DFT results

- bare monoclinic HfO2(-111), O atom (bonded to C, and to Hf of the surface; accepting an H bond from O) of intact adsorbed acetylacetone (enol), coverage 0.76 per nm²: r2SCAN+rVV10 (remark: at best metastable, as a reacted form is lower) bond length O-C 1.31 Å, bond length O-Hf (to the surface) 2.23 Å, hydrogen-bond length from H to its acceptor (accepted from O) 1.61 Å, height above the adsorbate-free surface's top heavy atom 1.0 Å
- dehydrated amorphous SiO2 with strained, exposed Si sites and 1.4 free OH/nm², O atom (bonded to C, and to Si of the surface) of intact adsorbed acetic acid, areal coverage of 0.69 per square nanometer: r2SCAN+rVV10 (remark: one small patch, and a learned potential made the glass; the surface is metastable, as it has a lower form; at best metastable, as a reacted form is lower) bond length O-C 1.27 Å, bond length O-Si (to the surface) 1.79 Å, height above the adsorbate-free surface's top heavy atom 0.1 Å